DFT results

1. Ga5Zn3 (R-3m, no. 166): DFT (r2SCAN) (remark: doubtful) N(E) within ~0.4 eV of E_F 0.346 states/eV per atom